Calculated properties

amorphous InGaZnO4 (a-InGaZnO4), Zn atom (bonded to 4 O at 1.96 to 2.11 Å), no defects, quench #2 by LAK on r2SCAN geometries (remark: such values missed their lab check; a learned potential made the glass) => C_Q(⁶⁷Zn) 18.1 MHz
a-InZnO (In:Zn = 1:3), Zn atom (bonded to 4 O; 3.43 Å from the defect) at an O vacancy holding two H (charge 0; as two H on metals; the missing O was bonded to 3 In and 1 Zn; nearest metals In at 2.1 Å, Zn at 2.1 Å, In at 2.2 Å, In at 2.6 Å and Zn at 2.9 Å) by LAK on r2SCAN geometries (remark: such values missed their lab check; a learned potential made the glass) => C_Q(⁶⁷Zn) 7.9 MHz